Crystal & Space group & Functional & Shear modulus of elasticity [GPa] & Young's modulus of elasticity [GPa] \\
\hline
F6O2SnZn3 & P2/m & r2SCAN+rVV10 & 48 & 129 \\
AgCu2TaTe4 & P-42m & r2SCAN+rVV10 & 19 & 47 \\